In2Ga4As5Sb (P3m1), +2% uniaxial strain along [11-20], other dimensions held
functional: GFN1-xTB (tight binding)
strain energy per atom: 2.482 meV per atom
stress along the uniaxial loading direction (positive for tension): 1.572 GPa

MgZnSe2 (P63mc, No. 186), +1.2% biaxial strain in the (0001) plane
functional: GGA-PBE
strain energy per atom: 1.987 meV per atom
avg. in-plane stress (+ = tension): 1.078 GPa

Sn2S3Se (Imm2, No. 44), -1.2% uniaxial strain along [100]
functional: GGA-PBEsol
strain energy per atom: 0.985 meV per atom
stress along the uniaxial loading direction (positive for tension): -0.956 GPa

CdHgSeTe (R3m, No. 160), -1% uniaxial strain along [0001]
functional: PET-OMAD-S (machine-learned potential)
strain energy per atom: 0.511 meV per atom
stress along the uniaxial loading direction (positive for tension): -0.527 GPa

zinc-blende ZnS, +0.75% uniaxial strain along [111]
functional: Stillinger-Weber (force field)
strain energy per atom: 0.220 meV per atom
stress along the uniaxial loading direction (positive for tension): 0.388 GPa

SnCSi6 (P-42m, No. 111), +1.5% uniaxial strain along [001]
functional: rSCAN
strain energy per atom: 1.455 meV per atom
stress along the uniaxial loading direction (positive for tension): 1.803 GPa

SnGe3 (P-4m2, No. 115), -1% biaxial strain in the (100) plane
functional: PET-OMAD-S (machine-learned potential)
strain energy per atom: 1.813 meV per atom
avg. in-plane stress (+ = tension): -1.119 GPa

Ge2Sb2Te5 (Cm, No. 8), +3% uniaxial strain along [001], other dimensions held
functional: MACE-MPA-0 (machine-learned potential)
strain energy per atom: 3.919 meV per atom
stress along the uniaxial loading direction (positive for tension): 1.251 GPa

Zr2TiN3 (P21/m, No. 11), -1% biaxial strain in the (010) plane
functional: SevenNet-0 (machine-learned potential)
strain energy per atom: 2.907 meV per atom
avg. in-plane stress (+ = tension): -4.060 GPa

Na3AgS2 (Ibam), +1% biaxial strain in the (001) plane
functional: RPBE
strain energy per atom: 0.808 meV per atom
avg. in-plane stress (+ = tension): 0.475 GPa

Al2NP (R-3m), +0.75% uniaxial strain along [1-100]
functional: PET-OMat-S (machine-learned potential)
strain energy per atom: 0.289 meV per atom
stress along the uniaxial loading direction (positive for tension): 0.707 GPa

SiC3 (P-4m2, No. 115), +4.5% biaxial strain in the (001) plane, other dimensions held
functional: GFN1-xTB (tight binding)
strain energy per atom: 63.79 meV per atom
avg. in-plane stress (+ = tension): 25.19 GPa